According to r²SCAN+D3(BJ), trigonal GaInPt4Y2 (10-10) (P-3m1) (film thickness 11.5 Å) has a density of states within about 0.2 eV of the Fermi energy of 0.484 states/eV per atom.
At the PBEsol level, rhombohedral MoNb4Ta2C7 (R-3m) shows a density of states within about 0.4 eV of the Fermi energy of 0.385 states/eV per atom, a Voigt–Reuss–Hill shear modulus of 214.1 GPa, a polycrystalline Young's modulus (Hill) of 528.8 GPa, an elastic stiffness c11 of 600.5 GPa, an elastic stiffness c12 of 180.7 GPa and an elastic stiffness c13 of 216.3 GPa.
According to HSEsol, tetragonal Co3Mn (100) (I4/mmm) (film thickness 3.5 Å) has a calculated electronic band gap of 0.00 eV.
According to LDA, monoclinic Y2C3N6 (C2/m) has a K0 of 121 GPa.
According to r2SCAN, a neutral missing Zr atom (VZr) (next to 6 N) in rhombohedral NbZr4CN4 (R-3m) (30 atoms per supercell, pure elements as reference) has a formation enthalpy of 2.74 eV.
At the r2SCAN level, a neutral Ti-on-Al antisite in TiNbAl2 (P4/mmm) (32-atom cell) shows a mean outward NN displacement Δr around the defect of -0.015 angstrom and a greatest distance moved by any host atom of 0.039 angstrom.
According to PBEsol+DMFT, a substitutional Mg impurity at the Al site (MgAl) in cubic AlMn (Pm-3m) (1 out of 16) has a largest long-lived d-shell local moment in the paramagnetic state of 2.629 μ_B and a max. d-shell μ_inst of 3.000 μ_B.
According to GAM, a substitutional W impurity at the Nb site (WNb) in orthorhombic NbLa3O7 (C2221) (1 out of 4) has a net spin magnetisation per cell of 1 μ_B and a max. atomic spin moment ms of 0.621 μ_B.
According to r2SCAN, trigonal Mo4W2Nb3 (P-3m1) has an enthalpy of formation of -0.10 eV atom⁻¹.
According to HSE06, tetragonal SnLaMg2Ge (100) (I4mm) (film thickness 13.2 Å) has a density of states within about 0.2 eV of the Fermi energy of 0.499 states/eV per atom.
At the r2SCAN level, a neutral O interstitial in NaScBi2O6 (R3) (30-atom cell) shows a calculated occupied-unoccupied gap of 1.170 eV.
At the MACE-MPA-0 (machine-learned potential) level, Pt6Ni5P (Immm) shows a wavenumber of the lowest-lying optical phonon at the Brillouin zone centre (negative if imaginary) of 56.14 1/cm.